DFT results

GeBr2F10 (space group P21/c), electrons | r²SCAN + spin-orbit coupling | Seebeck coefficient at room temperature and a carrier concentration of 1e+18 cm⁻³: -602 uV/K | Seebeck coefficient at room temperature and a carrier concentration of 1e+19 cm⁻³: -404 uV/K | Seebeck coefficient at room temperature and a carrier concentration of 1e+20 cm⁻³: -212 uV/K | Seebeck coefficient at room temperature and a carrier concentration of 1e+21 cm⁻³: -66 uV/K
Al$_2$SrS$_4$ (space group Cccm), free carriers (electrons) | r²SCAN + spin-orbit coupling | Seebeck coefficient at room temperature and a carrier concentration of 1e+18 cm⁻³: -486 uV/K | Seebeck coefficient at room temperature and a carrier concentration of 1e+19 cm⁻³: -290 uV/K | Seebeck coefficient at room temperature and a carrier concentration of 1e+20 cm⁻³: -123 uV/K | Seebeck coefficient at room temperature and a carrier concentration of 1e+21 cm⁻³: -36 uV/K
InGaSb2 (space group I-42d), holes | r²SCAN + spin-orbit coupling (remark: The undoped crystal's own electrons and holes change the coefficient by 10 μV/K or more up to 10¹⁸ per cm³ at 300 K, up to 10¹⁹ at 600 K and up to 10¹⁹ at 900 K, and the second set's often at heavier doping and lower temperature too. Those values, of which some even have their sign reversed, hang on the gap, and on giving electrons and holes the same relaxation time. r2SCAN usually makes a gap too narrow. HSE06 gives these bands a gap of 0.39 eV) | Seebeck coefficient at room temperature and a carrier concentration of 1e+18 cm⁻³: 228 uV/K | Seebeck coefficient at room temperature and a carrier concentration of 1e+19 cm⁻³: 198 uV/K | Seebeck coefficient at room temperature and a carrier concentration of 1e+20 cm⁻³: 68 uV/K
Cs$_2$N$_3$Br (space group P4/mbm), valence-band holes | HSE06 + spin-orbit coupling | Seebeck coefficient at room temperature and a carrier concentration of 1e+18 cm⁻³: 664 uV/K | Seebeck coefficient at room temperature and a carrier concentration of 1e+19 cm⁻³: 466 uV/K | Seebeck coefficient at room temperature and a carrier concentration of 1e+20 cm⁻³: 267 uV/K | Seebeck coefficient at room temperature and a carrier concentration of 1e+21 cm⁻³: 80 uV/K
PbTi3O7 (space group P21/m), electrons | r²SCAN + spin-orbit coupling | Seebeck coefficient at room temperature and a carrier concentration of 1e+18 cm⁻³: -700 uV/K | Seebeck coefficient at room temperature and a carrier concentration of 1e+19 cm⁻³: -502 uV/K | Seebeck coefficient at room temperature and a carrier concentration of 1e+20 cm⁻³: -304 uV/K | Seebeck coefficient at room temperature and a carrier concentration of 1e+21 cm⁻³: -111 uV/K
SnLi$_4$S$_4$ (space group Pnma), valence-band holes | r²SCAN + spin-orbit coupling | Seebeck coefficient at room temperature and a carrier concentration of 1e+18 cm⁻³: 542 uV/K | Seebeck coefficient at room temperature and a carrier concentration of 1e+19 cm⁻³: 347 uV/K | Seebeck coefficient at room temperature and a carrier concentration of 1e+20 cm⁻³: 178 uV/K | Seebeck coefficient at room temperature and a carrier concentration of 1e+21 cm⁻³: 76 uV/K
Cd$_3$MgO$_4$ (space group Cmmm), valence-band holes | HSE06 + spin-orbit coupling | Seebeck coefficient at room temperature and a carrier concentration of 1e+18 cm⁻³: 662 uV/K | Seebeck coefficient at room temperature and a carrier concentration of 1e+19 cm⁻³: 466 uV/K | Seebeck coefficient at room temperature and a carrier concentration of 1e+20 cm⁻³: 280 uV/K | Seebeck coefficient at room temperature and a carrier concentration of 1e+21 cm⁻³: 128 uV/K
HgMgSe$_2$ (space group Pmn2$_1$), free carriers (electrons) | HSE06 + spin-orbit coupling | Seebeck coefficient at room temperature and a carrier concentration of 1e+18 cm⁻³: -244 uV/K | Seebeck coefficient at room temperature and a carrier concentration of 1e+19 cm⁻³: -87 uV/K | Seebeck coefficient at room temperature and a carrier concentration of 1e+20 cm⁻³: -24 uV/K
V$_2$ZrSrO$_8$ (space group P-3m1), valence-band holes | HSE06 + spin-orbit coupling | Seebeck coefficient at room temperature and a carrier concentration of 1e+18 cm⁻³: 627 uV/K | Seebeck coefficient at room temperature and a carrier concentration of 1e+19 cm⁻³: 428 uV/K | Seebeck coefficient at room temperature and a carrier concentration of 1e+20 cm⁻³: 231 uV/K | Seebeck coefficient at room temperature and a carrier concentration of 1e+21 cm⁻³: 65 uV/K
Ba$_2$TeO$_5$ (space group C2/c), valence-band holes | r²SCAN + spin-orbit coupling (remark: The holes are so heavy that they may hop rather than move in bands, which the calculation assumes) | Seebeck coefficient at room temperature and a carrier concentration of 1e+18 cm⁻³: 741 uV/K | Seebeck coefficient at room temperature and a carrier concentration of 1e+19 cm⁻³: 543 uV/K | Seebeck coefficient at room temperature and a carrier concentration of 1e+20 cm⁻³: 348 uV/K | Seebeck coefficient at room temperature and a carrier concentration of 1e+21 cm⁻³: 173 uV/K
scheelite-type HfSiO4 (space group I41/a), holes | HSE06 + spin-orbit coupling | Seebeck coefficient at room temperature and a carrier concentration of 1e+18 cm⁻³: 709 uV/K | Seebeck coefficient at room temperature and a carrier concentration of 1e+19 cm⁻³: 511 uV/K | Seebeck coefficient at room temperature and a carrier concentration of 1e+20 cm⁻³: 316 uV/K | Seebeck coefficient at room temperature and a carrier concentration of 1e+21 cm⁻³: 141 uV/K
SrZnSbF (space group P4/nmm), electrons | r²SCAN + spin-orbit coupling (remark: The undoped crystal's own electrons and holes change the coefficient by 10 μV/K or more up to 10¹⁹ per cm³ at 300 K, up to 10¹⁹ at 600 K and up to 10²⁰ at 900 K, and the second set's often at heavier doping and lower temperature too. Those values hang on the gap, and on giving electrons and holes the same relaxation time. r2SCAN usually makes a gap too narrow. HSE06 gives these bands a gap of 0.35 eV) | Seebeck coefficient at room temperature and a carrier concentration of 1e+18 cm⁻³: -49 uV/K | Seebeck coefficient at room temperature and a carrier concentration of 1e+19 cm⁻³: -79 uV/K | Seebeck coefficient at room temperature and a carrier concentration of 1e+20 cm⁻³: -39 uV/K
AgLaO$_3$ (space group Pbcm), free carriers (electrons) | HSE06 + spin-orbit coupling | Seebeck coefficient at room temperature and a carrier concentration of 1e+18 cm⁻³: -688 uV/K | Seebeck coefficient at room temperature and a carrier concentration of 1e+19 cm⁻³: -490 uV/K | Seebeck coefficient at room temperature and a carrier concentration of 1e+20 cm⁻³: -294 uV/K | Seebeck coefficient at room temperature and a carrier concentration of 1e+21 cm⁻³: -117 uV/K
wurtzite BeS, free carriers (electrons) | r²SCAN + spin-orbit coupling | Seebeck coefficient at room temperature and a carrier concentration of 1e+18 cm⁻³: -444 uV/K | Seebeck coefficient at room temperature and a carrier concentration of 1e+19 cm⁻³: -250 uV/K | Seebeck coefficient at room temperature and a carrier concentration of 1e+20 cm⁻³: -90 uV/K | Seebeck coefficient at room temperature and a carrier concentration of 1e+21 cm⁻³: -60 uV/K
W$_2$ZrO$_8$ (space group P-3m1), free carriers (electrons) | r²SCAN + spin-orbit coupling | Seebeck coefficient at room temperature and a carrier concentration of 1e+18 cm⁻³: -515 uV/K | Seebeck coefficient at room temperature and a carrier concentration of 1e+19 cm⁻³: -320 uV/K | Seebeck coefficient at room temperature and a carrier concentration of 1e+20 cm⁻³: -150 uV/K | Seebeck coefficient at room temperature and a carrier concentration of 1e+21 cm⁻³: -60 uV/K
HgCu$_2$SiSeS$_3$ (space group Cm), free carriers (electrons) | r²SCAN + spin-orbit coupling (remark: The undoped crystal's own electrons and holes change the coefficient by 10 μV/K or more up to 10¹⁹ per cm³ at 900 K, and the second set's often at heavier doping and lower temperature too. Those values hang on the gap, and on giving electrons and holes the same relaxation time. r2SCAN usually makes a gap too narrow. HSE06 gives these bands a gap of 1.39 eV) | Seebeck coefficient at room temperature and a carrier concentration of 1e+18 cm⁻³: -268 uV/K | Seebeck coefficient at room temperature and a carrier concentration of 1e+19 cm⁻³: -106 uV/K | Seebeck coefficient at room temperature and a carrier concentration of 1e+20 cm⁻³: -48 uV/K
Li8TaNb7O24 (space group R3), electrons | HSE06 + spin-orbit coupling | Seebeck coefficient at room temperature and a carrier concentration of 1e+18 cm⁻³: -712 uV/K | Seebeck coefficient at room temperature and a carrier concentration of 1e+19 cm⁻³: -514 uV/K | Seebeck coefficient at room temperature and a carrier concentration of 1e+20 cm⁻³: -320 uV/K | Seebeck coefficient at room temperature and a carrier concentration of 1e+21 cm⁻³: -153 uV/K
InMgY (space group P-62m), free carriers (electrons) | HSE06 + spin-orbit coupling | Seebeck coefficient at room temperature and a carrier concentration of 1e+18 cm⁻³: -9 uV/K | Seebeck coefficient at room temperature and a carrier concentration of 1e+19 cm⁻³: -9 uV/K | Seebeck coefficient at room temperature and a carrier concentration of 1e+20 cm⁻³: -10 uV/K | Seebeck coefficient at room temperature and a carrier concentration of 1e+21 cm⁻³: -16 uV/K
chalcopyrite Ga$_2$AsP, valence-band holes | r²SCAN + spin-orbit coupling | Seebeck coefficient at room temperature and a carrier concentration of 1e+18 cm⁻³: 460 uV/K | Seebeck coefficient at room temperature and a carrier concentration of 1e+19 cm⁻³: 269 uV/K | Seebeck coefficient at room temperature and a carrier concentration of 1e+20 cm⁻³: 118 uV/K | Seebeck coefficient at room temperature and a carrier concentration of 1e+21 cm⁻³: 41 uV/K
Cd$_4$MgS$_5$ (space group R3m), valence-band holes | HSE06 + spin-orbit coupling | Seebeck coefficient at room temperature and a carrier concentration of 1e+18 cm⁻³: 550 uV/K | Seebeck coefficient at room temperature and a carrier concentration of 1e+19 cm⁻³: 354 uV/K | Seebeck coefficient at room temperature and a carrier concentration of 1e+20 cm⁻³: 172 uV/K | Seebeck coefficient at room temperature and a carrier concentration of 1e+21 cm⁻³: 57 uV/K
Y$_2$SrBa$_3$Sb$_2$O$_{12}$ (space group R3), free carriers (electrons) | HSE06 + spin-orbit coupling | Seebeck coefficient at room temperature and a carrier concentration of 1e+18 cm⁻³: -378 uV/K | Seebeck coefficient at room temperature and a carrier concentration of 1e+19 cm⁻³: -190 uV/K | Seebeck coefficient at room temperature and a carrier concentration of 1e+20 cm⁻³: -58 uV/K | Seebeck coefficient at room temperature and a carrier concentration of 1e+21 cm⁻³: -40 uV/K
SnSr$_2$F$_8$ (space group C2/m), free carriers (electrons) | r²SCAN + spin-orbit coupling | Seebeck coefficient at room temperature and a carrier concentration of 1e+18 cm⁻³: -458 uV/K | Seebeck coefficient at room temperature and a carrier concentration of 1e+19 cm⁻³: -264 uV/K | Seebeck coefficient at room temperature and a carrier concentration of 1e+20 cm⁻³: -100 uV/K | Seebeck coefficient at room temperature and a carrier concentration of 1e+21 cm⁻³: -24 uV/K
GeSi$_2$O$_6$ (space group C2/c), free carriers (electrons) | HSE06 + spin-orbit coupling | Seebeck coefficient at room temperature and a carrier concentration of 1e+18 cm⁻³: -415 uV/K | Seebeck coefficient at room temperature and a carrier concentration of 1e+19 cm⁻³: -224 uV/K | Seebeck coefficient at room temperature and a carrier concentration of 1e+20 cm⁻³: -74 uV/K
ScCuCaTe$_3$ (space group P2$_1$/m), free carriers (electrons) | r²SCAN + spin-orbit coupling (remark: The undoped crystal's own electrons and holes change the coefficient by 10 μV/K or more up to 10¹⁸ per cm³ at 300 K, up to 10¹⁹ at 600 K and up to 10²⁰ at 900 K, and the second set's often at heavier doping and lower temperature too. Those values hang on the gap, and on giving electrons and holes the same relaxation time. r2SCAN usually makes a gap too narrow. HSE06 gives these bands a gap of 0.70 eV) | Seebeck coefficient at room temperature and a carrier concentration of 1e+18 cm⁻³: -456 uV/K | Seebeck coefficient at room temperature and a carrier concentration of 1e+19 cm⁻³: -272 uV/K | Seebeck coefficient at room temperature and a carrier concentration of 1e+20 cm⁻³: -92 uV/K | Seebeck coefficient at room temperature and a carrier concentration of 1e+21 cm⁻³: -22 uV/K